Relaxed structures from a DFT study of In on Zn's site at the Zn core of the 30° Shockley partial in ZnSe (F-43m)

They can include metastable forms and reference structures, such as a clean host or a free molecule. Learned potentials proposed many of the starting structures, and made any amorphous part.

The defect in the dipole's cell (InSe288Zn287, net moment 1 μB), relaxed in r2SCAN:
576
Lattice="21.4935 -19.6491 0.9503 20.2659 19.6491 -1.1305 0 0 16.0278" pbc="T T T"
Se 11.008 9.372 -0.537
Zn 27.239 10.264 -0.509
Se 27.237 12.691 -0.477
Se 15.69 6.111 -0.376
Zn 24.956 6.976 -0.396
Se 17.989 9.381 -0.375
Se 24.939 9.414 -0.419
Zn 13.329 10.174 -0.439
Zn 20.301 10.207 -0.369
Se 13.354 12.652 -0.44
Se 20.314 12.66 -0.353
Zn 15.69 13.44 -0.361
Zn 22.631 13.499 -0.382
Zn 22.716 3.686 -0.26
Se 22.665 6.132 -0.34
Zn 18.001 6.923 -0.34
Se 22.666 15.946 -0.318
Zn 18.078 16.751 -0.275
Se 20.434 2.853 -0.241
Se 25.238 -0.432 -0.063
Zn 20.609 0.407 -0.081
Zn 27.48 0.456 -0.083
Zn 13.693 0.391 -0.032
Se 16.164 -3.686 0.147
Se 23.115 -3.687 0.096
Zn 18.45 -2.863 0.085
Zn 25.422 -2.891 0.124
Se 27.866 -6.954 0.249
Se 30.206 -3.634 0.232
Se 13.92 -6.954 0.33
Zn 30.188 -6.14 0.322
Zn 11.544 -2.859 0.289
Zn 9.287 -6.135 0.546
Se 9.271 -3.722 0.616
Zn 32.557 -2.905 0.556
Se 37.238 -3.747 0.663
Zn 4.725 -2.851 0.75
Se 32.768 -0.396 0.789
Se 39.697 -0.435 0.796
Zn 37.419 0.401 0.839
Se 4.808 -0.402 0.854
Zn 2.544 0.427 0.949
In 32.993 3.873 0.902
Zn 9.391 0.281 1.05
Se 37.593 2.854 1.037
Zn 5.128 3.676 1.19
Zn 30.711 0.596 1.409
Se 9.819 2.763 1.365
Se 33.072 6.497 1.362
Zn 7.521 6.893 1.399
Se 12.166 6.043 1.536
Zn 28.409 7.035 1.481
Se 28.408 9.456 1.483
Zn 26.086 13.514 1.54
Se 30.534 2.947 1.581
Zn 12.173 3.534 1.591
Se 26.131 6.157 1.605
Zn 14.479 6.88 1.614
Se 14.493 9.358 1.572
Se 21.468 9.393 1.632
Zn 16.814 10.173 1.626
Zn 23.773 10.23 1.591
Se 16.843 12.637 1.642
Se 23.775 12.67 1.612
Se 16.954 2.85 1.727
Zn 26.147 3.722 1.676
Se 19.187 6.12 1.669
Zn 21.488 6.945 1.662
Zn 19.164 13.471 1.656
Se 19.213 15.929 1.721
Zn 21.541 16.774 1.699
Se 23.887 2.854 1.754
Zn 19.247 3.667 1.751
Se 28.67 -0.456 1.949
Se 21.784 -0.42 1.939
Zn 17.146 0.4 1.918
Zn 24.06 0.411 1.924
Se 14.88 -0.423 1.973
Se 24.258 -16.768 2.101
Zn 19.654 -15.95 2.123
Se 19.632 -3.676 2.098
Se 26.624 -3.698 2.149
Zn 14.973 -2.864 2.139
Zn 21.93 -2.87 2.087
Se 19.705 -13.498 2.203
Se 26.662 -13.504 2.223
Zn 22.031 -12.676 2.185
Se 22.042 -10.219 2.209
Zn 17.442 -9.359 2.247
Zn 24.365 -9.417 2.226
Se 24.35 -6.954 2.192
Se 17.395 -6.925 2.229
Zn 26.669 -6.169 2.237
Zn 19.7 -6.121 2.18
Zn 28.945 -2.93 2.194
Zn 15.184 -12.576 2.301
Se 29.02 -10.265 2.317
Se 15.131 -10.155 2.329
Se 31.353 -6.959 2.347
Zn 12.749 -6.125 2.336
Se 12.704 -3.708 2.287
Zn 31.339 -9.451 2.401
Zn 10.453 -9.365 2.49
Se 10.442 -6.946 2.534
Zn 33.687 -6.183 2.505
Se 33.729 -3.696 2.562
Zn 8.133 -2.817 2.63
Se 5.829 -3.708 2.736
Zn 36.084 -2.907 2.654
Se 36.223 -0.435 2.823
Zn 40.862 0.414 2.81
Zn 33.983 0.473 2.836
Se 1.381 -0.416 2.943
Zn 6.016 0.37 2.864
Se 8.226 -0.459 2.979
Zn 36.473 3.72 3.046
Se 6.266 2.842 3.193
Se 34.139 2.902 3.161
Zn 8.666 3.503 3.382
Se 8.674 6.032 3.406
Zn 31.859 7.12 3.4
Se 29.569 6.245 3.49
Zn 10.989 6.871 3.517
Se 11.005 9.365 3.466
Zn 27.238 10.266 3.5
Se 27.237 12.691 3.529
Se 13.434 2.8 3.634
Zn 29.452 3.84 3.597
Se 15.689 6.104 3.627
Zn 24.954 6.976 3.613
Se 17.99 9.377 3.632
Se 24.939 9.413 3.588
Zn 13.327 10.174 3.564
Zn 20.303 10.206 3.636
Se 13.353 12.654 3.563
Zn 15.684 13.457 3.637
Zn 22.633 13.498 3.625
Se 27.258 2.876 3.72
Zn 15.726 3.638 3.704
Se 22.664 6.13 3.669
Zn 17.999 6.918 3.665
Se 20.317 12.659 3.654
Se 22.668 15.945 3.691
Zn 18.074 16.756 3.728
Se 20.433 2.852 3.769
Zn 22.716 3.685 3.751
Se 11.443 -0.505 3.858
Se 18.324 -0.416 3.941
Se 25.236 -0.436 3.948
Zn 20.604 0.405 3.928
Zn 27.48 0.451 3.93
Zn 13.652 0.327 3.981
Se 20.777 -16.781 4.117
Zn 23.114 -15.95 4.105
Se 23.115 -3.689 4.105
Zn 18.444 -2.862 4.093
Zn 25.422 -2.894 4.133
Se 23.175 -13.491 4.186
Zn 18.578 -12.663 4.218
Zn 25.509 -12.687 4.22
Se 18.573 -10.215 4.245
Se 25.529 -10.219 4.236
Zn 20.889 -9.402 4.215
Se 20.863 -6.949 4.187
Zn 16.214 -6.116 4.235
Zn 23.174 -6.147 4.189
Se 16.155 -3.679 4.152
Se 30.199 -3.636 4.239
Se 16.256 -13.487 4.285
Zn 13.942 -9.371 4.346
Zn 27.861 -9.43 4.303
Se 13.915 -6.944 4.337
Se 27.863 -6.949 4.256
Zn 30.186 -6.14 4.333
Zn 11.563 -2.837 4.329
Se 11.604 -10.121 4.509
Zn 9.283 -6.118 4.559
Se 9.27 -3.712 4.614
Zn 32.549 -2.913 4.563
Se 37.229 -3.724 4.654
Zn 4.727 -2.852 4.76
Se 32.753 -0.409 4.818
Se 39.684 -0.43 4.798
Zn 37.408 0.415 4.841
Se 4.807 -0.403 4.876
Zn 2.543 0.425 4.959
Se 37.582 2.864 5.035
Zn 5.116 3.68 5.181
Zn 33.063 3.812 5.183
Se 33.06 6.225 5.308
Zn 30.734 0.676 5.411
Se 9.901 2.769 5.437
Zn 7.515 6.906 5.374
Se 30.743 3.041 5.509
Se 12.186 6.088 5.541
Zn 28.394 7.046 5.503
Se 28.398 9.467 5.5
Zn 26.093 13.52 5.546
Zn 12.207 3.605 5.588
Se 26.119 6.161 5.621
Zn 14.501 6.9 5.617
Se 14.5 9.373 5.576
Se 21.469 9.394 5.638
Zn 16.819 10.186 5.628
Zn 23.775 10.233 5.598
Se 16.841 12.65 5.64
Se 23.781 12.675 5.619
Se 16.949 2.851 5.732
Zn 26.117 3.727 5.717
Se 19.186 6.12 5.677
Zn 21.487 6.946 5.67
Zn 19.164 13.475 5.659
Se 19.21 15.931 5.722
Zn 21.538 16.776 5.703
Zn 10.276 0.282 5.768
Se 23.868 2.85 5.776
Zn 19.244 3.667 5.759
Se 21.781 -0.425 5.947
Zn 17.147 0.403 5.932
Zn 24.057 0.407 5.933
Se 14.882 -0.426 5.992
Se 28.707 -0.411 5.955
Se 24.251 -16.768 6.105
Zn 19.645 -15.946 6.123
Se 19.626 -3.685 6.104
Zn 21.923 -2.876 6.094
Se 19.707 -13.495 6.213
Se 26.658 -13.501 6.223
Zn 22.033 -12.675 6.195
Se 22.046 -10.217 6.219
Zn 24.368 -9.413 6.236
Se 17.383 -6.947 6.233
Se 24.356 -6.948 6.201
Zn 26.676 -6.157 6.247
Zn 19.688 -6.134 6.186
Se 26.638 -3.681 6.157
Zn 14.983 -2.864 6.16
Zn 28.959 -2.901 6.2
Zn 15.122 -12.633 6.298
Se 29.019 -10.257 6.315
Se 15.101 -10.204 6.334
Zn 17.416 -9.388 6.252
Se 12.715 -3.721 6.307
Zn 31.342 -9.454 6.406
Se 31.354 -6.961 6.354
Zn 12.752 -6.138 6.356
Zn 10.437 -9.343 6.528
Zn 33.688 -6.185 6.511
Se 10.437 -6.932 6.552
Se 33.731 -3.7 6.566
Se 5.845 -3.697 6.744
Zn 8.164 -2.85 6.65
Zn 36.087 -2.907 6.659
Se 36.229 -0.437 6.831
Zn 40.854 0.416 6.812
Zn 33.986 0.464 6.843
Se 1.371 -0.415 6.948
Se 8.216 -0.432 6.905
Zn 5.984 0.445 6.871
Se 34.15 2.891 7.147
Zn 36.479 3.717 7.052
Se 6.282 2.886 7.187
Zn 31.901 7.041 7.331
Zn 8.677 3.622 7.367
Se 8.668 6.103 7.399
Zn 29.544 3.834 7.529
Se 29.583 6.24 7.485
Zn 11.002 6.882 7.531
Se 11.009 9.372 7.476
Zn 27.232 10.27 7.516
Se 27.233 12.696 7.543
Se 13.444 2.831 7.639
Se 15.69 6.112 7.637
Zn 24.95 6.981 7.627
Se 17.989 9.381 7.635
Se 24.933 9.417 7.6
Zn 13.332 10.175 7.572
Zn 20.302 10.207 7.642
Se 13.357 12.652 7.568
Zn 15.687 13.456 7.643
Zn 22.632 13.499 7.63
Se 27.326 2.889 7.703
Zn 15.745 3.649 7.717
Se 22.661 6.132 7.68
Zn 18.001 6.923 7.673
Se 20.316 12.66 7.657
Se 22.668 15.945 7.692
Zn 18.077 16.754 7.734
Se 20.428 2.851 7.78
Zn 22.708 3.687 7.771
Se 11.451 -0.459 7.939
Se 18.33 -0.421 7.948
Zn 20.607 0.405 7.937
Zn 27.489 0.463 7.935
Se 25.246 -0.427 7.954
Zn 13.694 0.392 7.984
Se 20.774 -16.779 8.116
Zn 23.112 -15.95 8.112
Se 23.118 -3.685 8.111
Zn 18.448 -2.867 8.101
Zn 25.425 -2.886 8.139
Se 23.178 -13.491 8.194
Zn 18.566 -12.665 8.223
Zn 25.515 -12.69 8.229
Se 25.531 -10.221 8.244
Zn 20.883 -9.402 8.22
Se 20.861 -6.949 8.193
Zn 16.214 -6.13 8.241
Zn 23.172 -6.144 8.195
Se 16.162 -3.693 8.162
Se 30.202 -3.634 8.244
Se 16.245 -13.491 8.287
Se 18.566 -10.217 8.252
Zn 27.864 -9.439 8.313
Se 13.918 -6.965 8.347
Se 27.865 -6.953 8.264
Zn 30.186 -6.14 8.338
Zn 11.544 -2.858 8.307
Zn 13.941 -9.392 8.353
Se 11.62 -10.188 8.491
Zn 9.282 -6.126 8.577
Se 9.269 -3.715 8.637
Zn 32.553 -2.92 8.569
Se 37.232 -3.726 8.658
Zn 4.727 -2.851 8.762
Se 32.761 -0.42 8.824
Se 39.69 -0.433 8.806
Zn 37.414 0.41 8.85
Se 4.81 -0.403 8.865
Zn 2.546 0.426 8.957
Se 37.591 2.859 9.036
Zn 9.39 0.282 9.064
Zn 5.133 3.676 9.199
Zn 33.078 3.803 9.161
Se 33.064 6.215 9.302
Zn 30.745 0.668 9.419
Se 9.818 2.763 9.379
Zn 7.522 6.893 9.412
Se 30.757 3.033 9.5
Se 12.166 6.043 9.55
Zn 28.411 7.034 9.506
Se 28.406 9.456 9.503
Zn 12.172 3.534 9.605
Se 26.131 6.16 9.624
Zn 14.479 6.88 9.627
Se 14.493 9.358 9.584
Se 21.463 9.395 9.647
Zn 16.813 10.173 9.635
Zn 23.768 10.233 9.608
Se 16.842 12.637 9.643
Se 23.77 12.673 9.628
Zn 26.081 13.517 9.558
Se 16.949 2.848 9.742
Zn 26.162 3.725 9.704
Se 19.184 6.121 9.684
Zn 21.485 6.948 9.679
Zn 19.164 13.469 9.665
Se 19.216 15.926 9.726
Zn 21.544 16.772 9.709
Se 23.899 2.857 9.775
Zn 19.241 3.668 9.768
Zn 17.144 0.398 9.933
Zn 24.065 0.413 9.941
Se 14.879 -0.427 9.988
Se 21.788 -0.421 9.955
Se 28.713 -0.412 9.96
Se 24.266 -16.769 10.103
Zn 19.65 -15.947 10.126
Se 19.63 -3.684 10.113
Zn 21.928 -2.873 10.101
Se 19.703 -13.496 10.217
Se 26.664 -13.504 10.235
Zn 22.03 -12.675 10.199
Se 22.042 -10.217 10.223
Zn 24.365 -9.412 10.24
Se 17.384 -6.949 10.243
Se 24.354 -6.947 10.206
Zn 19.689 -6.133 10.194
Se 26.638 -3.679 10.162
Zn 14.972 -2.87 10.154
Zn 28.96 -2.903 10.205
Zn 15.124 -12.643 10.307
Se 29.02 -10.265 10.33
Se 15.104 -10.212 10.344
Zn 17.415 -9.39 10.262
Zn 26.674 -6.156 10.251
Se 12.703 -3.716 10.302
Zn 31.34 -9.453 10.414
Se 31.353 -6.962 10.36
Zn 12.747 -6.133 10.352
Zn 10.457 -9.381 10.512
Zn 33.691 -6.196 10.516
Se 10.443 -6.96 10.553
Se 33.737 -3.715 10.568
Zn 8.129 -2.811 10.648
Zn 36.09 -2.915 10.666
Se 5.827 -3.705 10.752
Se 36.238 -0.446 10.84
Zn 40.871 0.411 10.815
Zn 33.998 0.457 10.84
Zn 6.014 0.372 10.877
Se 8.225 -0.453 10.995
Se 1.388 -0.419 10.952
Se 34.165 2.882 11.111
Zn 36.493 3.709 11.055
Se 6.265 2.844 11.206
Zn 31.915 7.024 11.337
Zn 8.666 3.502 11.396
Se 8.673 6.031 11.419
Zn 29.571 3.818 11.538
Se 29.596 6.228 11.493
Zn 10.989 6.869 11.531
Se 11.004 9.362 11.48
Zn 27.235 10.263 11.517
Se 27.234 12.689 11.545
Se 13.431 2.799 11.648
Se 15.686 6.103 11.641
Zn 24.956 6.979 11.629
Se 17.986 9.379 11.644
Se 24.935 9.416 11.604
Zn 13.326 10.169 11.579
Se 13.353 12.647 11.578
Zn 15.688 13.438 11.645
Zn 22.629 13.499 11.641
Se 27.345 2.887 11.708
Zn 15.722 3.638 11.719
Se 22.664 6.133 11.684
Zn 17.996 6.92 11.679
Zn 20.298 10.207 11.651
Se 20.312 12.659 11.667
Se 22.665 15.945 11.705
Zn 18.085 16.746 11.739
Se 20.433 2.852 11.782
Zn 22.714 3.687 11.762
Se 11.441 -0.508 11.871
Zn 20.603 0.405 11.94
Zn 27.497 0.461 11.942
Se 18.324 -0.419 11.954
Se 25.253 -0.426 11.96
Zn 13.65 0.326 11.994
Se 20.805 -16.784 12.103
Zn 23.133 -15.949 12.108
Se 23.121 -3.685 12.118
Zn 18.442 -2.866 12.106
Zn 25.428 -2.886 12.146
Se 23.178 -13.489 12.198
Zn 18.569 -12.668 12.23
Zn 25.511 -12.686 12.232
Se 25.53 -10.218 12.248
Zn 20.884 -9.402 12.228
Se 20.862 -6.949 12.2
Zn 16.211 -6.126 12.247
Zn 23.174 -6.144 12.202
Se 16.154 -3.687 12.166
Se 16.248 -13.498 12.297
Se 18.568 -10.22 12.26
Zn 27.86 -9.431 12.315
Se 13.914 -6.962 12.349
Se 27.86 -6.95 12.269
Zn 30.183 -6.146 12.344
Se 30.194 -3.645 12.252
Zn 11.561 -2.839 12.341
Zn 13.943 -9.39 12.358
Se 11.627 -10.202 12.494
Zn 9.279 -6.119 12.569
Se 9.268 -3.713 12.628
Zn 32.549 -2.954 12.566
Se 37.243 -3.749 12.653
Zn 4.723 -2.851 12.775
Se 32.737 -0.46 12.788
Se 39.71 -0.442 12.807
Se 4.807 -0.403 12.89
Zn 37.434 0.395 12.855
Zn 2.544 0.425 12.972
Se 37.67 2.846 13
Zn 33.113 3.779 13.141
Zn 5.116 3.68 13.196
Se 33.07 6.195 13.325
Zn 30.751 0.665 13.434
Zn 7.515 6.906 13.388
Se 9.898 2.768 13.452
Se 30.786 3.028 13.529
Zn 28.42 7.026 13.512
Se 28.407 9.449 13.505
Zn 12.205 3.604 13.603
Se 12.184 6.086 13.556
Se 26.135 6.159 13.627
Zn 14.499 6.899 13.633
Se 14.499 9.371 13.593
Zn 16.818 10.181 13.644
Zn 23.773 10.234 13.613
Se 23.777 12.676 13.635
Zn 26.09 13.52 13.56
Se 16.948 2.85 13.745
Zn 26.143 3.725 13.689
Se 19.184 6.121 13.69
Zn 21.486 6.947 13.683
Se 21.466 9.396 13.653
Se 16.84 12.643 13.657
Zn 19.162 13.471 13.676
Se 19.21 15.927 13.741
Zn 21.537 16.775 13.72
Zn 10.273 0.281 13.78
Se 23.887 2.854 13.772
Zn 19.242 3.668 13.77
Zn 17.146 0.402 13.944
Zn 24.06 0.411 13.942
Se 14.882 -0.427 14.004
Se 21.784 -0.423 13.958
Se 28.716 -0.412 13.972
Se 24.252 -16.768 14.119
Zn 19.707 -15.944 14.114
Se 19.627 -3.685 14.116
Zn 21.925 -2.874 14.106
Se 19.713 -13.493 14.223
Se 26.659 -13.501 14.237
Zn 22.037 -12.671 14.207
Se 22.048 -10.214 14.23
Zn 24.37 -9.411 14.248
Se 17.383 -6.949 14.247
Se 24.357 -6.946 14.214
Zn 19.688 -6.133 14.2
Se 26.64 -3.68 14.171
Zn 14.982 -2.865 14.171
Zn 28.962 -2.903 14.217
Zn 15.124 -12.645 14.313
Se 29.018 -10.258 14.328
Zn 17.415 -9.39 14.268
Zn 26.677 -6.156 14.262
Se 12.715 -3.725 14.317
Se 15.103 -10.214 14.351
Zn 31.341 -9.456 14.42
Se 31.354 -6.964 14.366
Zn 12.751 -6.142 14.363
Zn 10.448 -9.365 14.496
Se 10.441 -6.95 14.546
Zn 33.688 -6.19 14.528
Se 33.736 -3.707 14.583
Zn 36.115 -2.967 14.671
Zn 8.162 -2.85 14.663
Se 5.842 -3.697 14.759
Se 36.294 -0.514 14.842
Zn 34.038 0.316 14.757
Zn 40.86 0.414 14.828
Se 8.214 -0.432 14.92
Zn 5.982 0.445 14.886
Se 34.387 2.703 14.879
Se 1.377 -0.416 14.964
Zn 36.614 3.71 15.014
Se 6.277 2.886 15.204
Zn 31.905 7.079 15.33
Zn 8.674 3.621 15.383
Se 8.667 6.102 15.414
Zn 29.528 3.81 15.536
Se 29.605 6.222 15.505
Zn 11.001 6.881 15.546
Se 13.444 2.831 15.653
Se 27.302 2.881 15.695
Zn 15.745 3.649 15.732
Se 11.451 -0.46 15.95
Se 18.331 -0.417 15.96
Se 20.781 -16.78 16.137
Zn 23.117 -15.951 16.131
Se 23.179 -13.491 16.207
Zn 18.573 -12.663 16.235
Zn 25.516 -12.69 16.242
Zn 20.888 -9.401 16.233
Se 20.862 -6.948 16.206
Zn 23.173 -6.145 16.208
Se 16.252 -13.499 16.305
Se 18.573 -10.216 16.265
Se 25.532 -10.222 16.257
Zn 27.865 -9.44 16.326
Zn 16.217 -6.123 16.253
Zn 13.945 -9.379 16.361
Se 11.616 -10.154 16.484
